Crystal	Space group	Case	Theory	Remark	Result
HfZrO4	Pc	interstitial Pd, an ordered alloy, in the lowest form on its migration path	r2SCAN	a rival form or path lies close; not checked against measurements	lowest principal value of the elastic dipole (positive if it expands the crystal) (charge 0) 11.1 eV; middle principal value of the elastic dipole (positive if it expands the crystal) (charge 0) 20.1 eV; highest principal value of the elastic dipole (positive if it expands the crystal) (charge 0) 29.3 eV
amorphous InGaZnO4 generated with a cooling rate of 3 K/ps	-	In atom (bonded to 5 O; to 6 O without the defect; 3.67 Å from the defect) at an O vacancy holding one H (charge -1; as H on metal; the missing O was bonded to 1 Ga and 2 Zn; nearest metals Ga at 1.8 Å, Zn at 2.0 Å, Zn at 2.7 Å, Ga at 3.0 Å and Ga at 3.3 Å)	r2SCAN	such values missed their lab check, which had only other elements; a learned potential made the glass; metals trap two of the electrons, and in HSE06 such forms are almost never as stable as charge +1; includes a lasting rearrangement of the glass	quadrupole coupling C_Q of ¹¹⁵In -239 MHz; field-gradient asymmetry η 0.33
c-Si	-	substitutional Pt neighboring substitutional In, charge +1, atom: Si with 1 Pt at 2.34 Å and 3 Si at 2.36 to 2.37 Å, 2.3 Å from the defect	r²SCAN ΔSCF	such values missed their lab check; one k-point can split like atoms by about 0.3 eV; the frozen core may make Si's shifts 10 to 20% too large; less sure, as charge may have moved towards the hole	core-level Si 2p binding-energy shift (relative to the perfect crystal) 0.47 eV; final-state (screening) part of the Si 2p shift (relative to the perfect crystal) -0.17 eV
transition state for the insertion reaction SiH2Cl2 + SiH2 → SiH2ClSiH2Cl in the gas phase	-	via the spin-singlet route	ωB97X-D3(BJ)	-	Si-Cl distance (breaking bond) 2.17 Å; Si-Cl Mayer bond order (breaking bond) 0.81; Si-Si distance (forming bond) 2.60 Å; Si-Si Mayer bond order (forming bond) 0.56; Si-Cl distance (forming bond) 2.35 Å; Si-Cl Mayer bond order (forming bond) 0.58
Lu-substituted wurtzite Ga0.75Sc0.25N (8.33% cation-site substitution)	-	zero pressure, one Ga32Sc12Lu4N48 SQS	PBEsol	the same calculation in r2SCAN+rVV10 missed its lab check	optical permittivity perpendicular to c 6.28; optical permittivity along c 6.47
gas-phase dissociation NbMe3⁻ → NbMe2⁻ + CH3	-	-	ωB97M-V//ωB97X-D3(BJ)	not checked against measurements; a ground state's spin is unsure	dissociation energy at 0 K 2.92 eV
amorphous In-Ga-Zn-O (In:Ga:Zn = 1:1:4)	-	O atom (bonded to 1 Ga and 3 Zn; 2.91 Å from the defect) at an O vacancy holding one H (charge -1; as H on metal; the missing O was bonded to 1 Ga and 2 Zn; nearest metals Ga at 1.9 Å, Zn at 2.0 Å, Zn at 2.5 Å, Zn at 3.5 Å and Zn at 3.6 Å)	r2SCAN	not checked against measurements; a learned potential made the glass; metals trap two of the electrons, and in HSE06 such forms are almost never as stable as charge +1; includes a lasting rearrangement of the glass; without the cell's charged background, about 0.2 eV higher per unit of positive charge; with the core hole its sign may differ	initial-state O 1s binding-energy shift (relative to its element's mean in the defect-free film) 0.29 eV; initial-state O 1s binding-energy shift (relative to the same atom without the defect) 0.06 eV
Ca-doped polar orthorhombic ZrO2 (Pca2₁) with Ca on 3.12% of cation sites and charge-compensating vacancies on 1.56% of O sites	-	(001) thin film, in-plane biaxial strain -1%, one Zr31CaO63 quasirandom supercell, homogeneous ferroelectric switching along the polar/spacer layer-exchange path	HSE06 on r²SCAN+rVV10 geometries	-	theoretical band gap (at the transition state) 5.28 eV
WSi2	I4/mmm	dissolved Ag, rich limits set by the pure elements or spontaneous vacancies, ignoring other compounds	PBEsol on r²SCAN geometries	the same calculation in r2SCAN missed its lab check; may not be converged with the cell's size; this route is in doubt	equilibrium activation energy of diffusion by W vacancies, from its most stable site (W-rich) 11.50 eV; equilibrium activation energy of diffusion by Si vacancies, from its most stable site (W-rich) 2.52 eV; equilibrium activation energy of diffusion by W vacancies, from its most stable site (Si-rich) 8.41 eV; equilibrium activation energy of diffusion by Si vacancies, from its most stable site (Si-rich) 3.45 eV
Cu3Au	Pm-3m	(111) superlattice intrinsic stacking fault, rigid-body shift (1/3)[-1-12]	r2SCAN	rough	expansion normal to the fault 0.02 Å
aqueous-phase scission of the tin–oxygen bond in Sn(OH)3-OSn(OH)3 (a molecular model for SnO2) by the F⁻ ion	-	4 added explicit waters, c(etchant) = 1 mol/L, via initial addition of the new group to the metal	ωB97M-V/SMD//B3LYP-D4	this method missed its lab check; the metal has fewer neighbors than in many solids, so may react far more easily than its film; the metal may hold too few waters; ωB97M-V's barriers on metals are below measured ones; forms with a further bridge, which can be much lower, were left out	gas-phase electronic part of the Gibbs energy barrier at 25 °C 20.4 kJ/mol; continuum solvation part of the Gibbs energy barrier at 25 °C 30.7 kJ/mol; zero-point part of the Gibbs energy barrier at 25 °C -2.3 kJ/mol; thermal enthalpy part of the Gibbs energy barrier at 25 °C -0.3 kJ/mol; entropic (-TΔS) part of the Gibbs energy barrier at 25 °C 0.4 kJ/mol
reaction Ti(CH3)Cl3* → Ti(CH2)Cl3* + H* on γ-TiAl(110)	-	-	non-spin-polarized r²SCAN+rVV10//rev-vdW-DF2 in VASP	the same calculation in rev-vdW-DF2 missed its lab check; these minima needn't be the lowest	forward barrier from the local minimum just before the transition state 1.458 eV; reverse barrier from the local minimum just after the transition state 0.827 eV
fragmentation of surface-bound CH3CH into CH3 and CH adsorbates on NiSi(010) (Ni and Si in the terminating layer, unit cell edges b < a < c)	-	-	r²SCAN+rVV10//rev-vdW-DF2	the same calculation in rev-vdW-DF2 missed its lab check; the surface itself rearranges	activation barrier from the adsorbed reactant 1.74 eV
H2S adsorbed on AlN(0001), F-terminated at θ = 3/4 with respect to top Al	-	1.00 intact molecules per nm²	r²SCAN+rVV10	not checked against measurements; the slab has an unscreened polarization field; a bond of the surface opens	adsorption energy (negative if bound) -1.82 eV
elementary step CH3I* → CH3* + I* on the Si-terminated (011) surface of PtSi (axes b < a < c)	-	-	rev-vdW-DF2	-	C-I distance in the transition state (breaking bond) 2.58 Å; magnitude of the transition state's imaginary frequency (rigid slab) 312 cm-1; net Bader charge on the adsorbate in the transition state -0.06 e; zero-point correction to the forward barrier -0.05 eV
2H-MoS2	P63/mmc	substitutional C impurity at the S site, 2H polytype, at the measured lattice, charge 0, atom: S with 3 Mo at 2.44 Å and 1 C at 2.54 Å, 2.5 Å from the defect	PBEsol ΔSCF on r²SCAN geometries	such values missed their lab check, which had only other elements	core-level S 2p binding-energy shift (relative to the perfect crystal) -0.08 eV
amorphous Si3N4 with 4.3 NH2 and 4.3 NH per 100 Å² of surface	-	reaction APTES → SiC9H23NO3* (in which the surface's N-Si bond parts; APTES = (3-aminopropyl)triethoxysilane), lateral cell area: 1.16 nm²	optB88-vdW//r²SCAN+rVV10	not checked against measurements; its edge-sharing tetrahedra may be unusually reactive; one patch of a glass that a learned potential made; other bonds change too; the slab has a lower form	reaction energy (from the separated reactants to the adsorbed products, with the surface annealed) -1.79 eV
monoclinic (P21/c) HfO2 with Sb on 18.8% of the cation sites and compensating vacancies on 4.69% of the O sites	-	stress-free, one quasi-random Hf26Sb6O61 cell	r²SCAN+rVV10	-	effective coordination number of Sb 4.0; mean bond length of Sb 2.088 Å; effective coordination number of Hf 6.5; mean bond length of Hf 2.120 Å; effective coordination number of O 3.2; mean bond length of O 2.119 Å
InAs:Ge (F-43m, N_Ge = 5.6×10²⁰ cm⁻³, 3.12% of In sites)	-	ordered doping with neutral centers, lattice parameters constrained to undoped r2SCAN+rVV10 values, excluding spin-orbit coupling	TASK on r²SCAN geometries	not checked against measurements	shift on doping of the lowest level into which the conduction band edge splits -0.217 eV; spectral weight of the lowest level into which the conduction band edge splits 86 %; shift on doping of the second-lowest level into which the conduction band edge splits 0.699 eV; spectral weight of the second-lowest level into which the conduction band edge splits 11 %
zinc blende GaN with Lu on 33.3% of the cation sites	-	stress-free, one quasi-random Ga32Lu16N48 cell	r2SCAN	not checked against measurements	energy relative to the wurtzite phase 62.0 meV per formula unit
Ru on Hf's site in free-standing monolayer 1T-HfS2	-	-	HSE06	such values missed their lab check	transition level above valence band (0/-1) 0.92 eV; transition level below conduction band (0/-1) 1.26 eV; transition level relative to the vacuum level (0/-1) -6.14 eV; transition level above valence band (-1/-2) 1.90 eV; transition level below conduction band (-1/-2) 0.28 eV; transition level relative to the vacuum level (-1/-2) -5.16 eV
cubic Y2O3	-	substitutional H impurity at the O site	HSE06	a further charge may be stable; this method missed its lab check	highest stable charge 1 e; lowest stable charge -1 e
interstitial H atom in the vicinity of the a-HfO2/a-InGaZn4O7 interface	-	1.1 Å deep in amorphous HfO2 measured from interface 1, site bonded to 1 O for charge +1 and to 1 Hf + 1 Zn for charge -1, Fermi level at the VBM of amorphous InGaZn4O7, H2 molecules as reservoir	r2SCAN	one site in one model; its depth differs with its charge; not checked against measurements	formation energy (charge -1) 2.68 eV
the reaction CH2C(CH2)NH2* → CH2C(CH)NH2* + H* on Mo/N-terminated β-Mo2N(001)	-	-	harmonic transition-state theory on RPBE//rev-vdW-DF2	the program warned about an electronic state	log10 of the forward rate constant in s⁻¹ (200 °C) 7.8; log10 of the forward rate constant in s⁻¹ (300 °C) 8.6; log10 of the forward rate constant in s⁻¹ (400 °C) 9.2; log10 of the backward rate constant in s⁻¹ (300 °C, per site at unit coverages) 6.3
MoP	P-6m2	substrate-free layer, 1.43 nm thick, parallel to the (0001) plane, thickness 9 atomic layers, two Mo-terminated surfaces, T = 300 K, I ∥ [11-20]	PBEsol on rescaled r²SCAN geometries	not checked against measurements	ballistic conductance per width 11.4 G₀/nm; ballistic conductance per cross-sectional area 0.619 ×10¹⁵ S/m²; ratio to the bulk's ballistic conductance per area 0.986; ratio to the bulk's conductivity (at the same constant relaxation time) 0.596
Ni2Ga	P63/mmc	r2SCAN-relaxed structure	PBEsol + Boltzmann transport with a constant relaxation time	the same calculation in r2SCAN missed its lab check on Hall coefficients for a constant mean free path; the lattice has imaginary phonons at 295 K in one or more functionals; a component's sign depends on the scattering that is assumed; so anisotropic that a polycrystal's value can lie far from the mean	ordinary weak-field Hall coefficient at 295 K (negative if electron-like) (field along a) -0.461 ×10⁻¹⁰ m³/C; ordinary weak-field Hall coefficient at 295 K (negative if electron-like) (field along c) 1.78 ×10⁻¹⁰ m³/C; ordinary weak-field Hall coefficient at 295 K (negative if electron-like) (averaged over directions) 0.287 ×10⁻¹⁰ m³/C
amorphous In-Ga-Zn-O (In:Ga:Zn = 1:2:1)	-	Ga atom (bonded to 4 O; to 5 O without the defect; 2.90 Å from the defect) at an O vacancy holding one H (charge -1; as H on metal; the missing O was bonded to 1 In and 2 Ga; nearest metals In at 1.6 Å, Ga at 1.7 Å, Ga at 2.0 Å, Zn at 3.4 Å and In at 3.8 Å)	HSE06 on r²SCAN geometries	such values missed their lab check; a learned potential made the glass; metals trap two of the electrons, and in HSE06 such forms are almost never as stable as charge +1	quadrupole coupling C_Q of ⁷¹Ga -23.8 MHz
gas-phase reaction Se(SiMe3)2 + NH3 → Se(SiMe3)(NH2) + SiHMe3	-	-	PBE0-D3(BJ)	-	magnitude of the transition state's imaginary frequency 390 cm-1; N-H distance in the transition state (breaking bond) 1.104 Å; Se-Si distance in the transition state (breaking bond) 3.144 Å; Si-H distance in the transition state (forming bond) 2.190 Å; Se-N distance in the transition state (forming bond) 2.029 Å
bare Cu(100)	-	ordered monolayer of the phosphonic acid C6H7O3P (R-PO(OH)2 → RPO3H* + ½ H2, R = phenyl), 4.51 molecules per nm², 2 per cell	rev-vdW-DF2	this kind of calculation missed its lab check; such tilts were far too large	mean tilt of the tails from the surface normal 3.5 degrees
Ge(100)-(2×1) with one OH and one H coadsorbed on each dimer in a non-alternating arrangement along the row	-	surface O atom (bonded to Ge, and to Hf of the adsorbate; level with the adsorbate-free surface's top heavy atom) beside the adsorbed product of the step O-H* + Hf(NEtMe)4 → O-Hf(NEtMe)3* + HNEtMe, surface coverage 0.78 nm⁻²	r²SCAN ΔSCF on r²SCAN+rVV10 geometries	its lab check passed, but had no case like this; the product may have lower forms	core-level O 1s binding energy (from the vacuum level of the adsorbate-free surface, calibrated to one measured line) 534.75 eV
gaseous Sr(O2CH)2⁻	-	doublet, anion of: bis(formato)strontium	ωB97X-D3(BJ)	-	Sr-O distance (center to ligand) 2.523 Å; smallest O-Sr-O angle 52 degrees; largest O-Sr-O angle 125 degrees
amorphous ternary oxide containing indium and zinc in a mole ratio of 1 to 1	-	O atom (bonded to 2 In and 2 Zn; 3.33 Å from the defect) at an O vacancy holding one H (charge +1; as H on metal; the missing O was bonded to 3 In and 1 Zn; nearest metals Zn at 2.0 Å, In at 2.2 Å, In at 2.2 Å, In at 2.7 Å and Zn at 3.3 Å)	r2SCAN	such values missed their lab check; a learned potential made the glass	quadrupole coupling C_Q of ¹⁷O -1.74 MHz; field-gradient asymmetry η 0.51